DFT results

r2SCAN+rVV10, harmonic gives Bi4SeS5 (space group #12) a lowest Γ-point optical phonon frequency (r2SCAN, negative if imaginary) of 15 cm-1, a r2SCAN frequency of the highest-lying Γ phonon before the LO-TO correction of 281 cm-1, a lowest cell-doubling phonon frequency (r2SCAN, negative if imaginary) of -9 cm-1 and a maximum phonon frequency (r2SCAN) of 293 cm-1.

r2SCAN, harmonic predicts that Sc2TiN3 (space group #164) has a lowest Γ-point optical phonon frequency (r2SCAN, negative if imaginary) of 184 cm-1, a r2SCAN frequency of the highest-lying Γ phonon before the LO-TO correction of 616 cm-1, a lowest cell-doubling phonon frequency (r2SCAN, negative if imaginary) of 123 cm-1, a softest unstable phonon frequency calculated with the r2SCAN functional (negative, or 0 if there is none) of 0 cm-1, a maximum phonon frequency (r2SCAN) of 652 cm-1 and an average phonon frequency (r2SCAN) of 392 cm-1.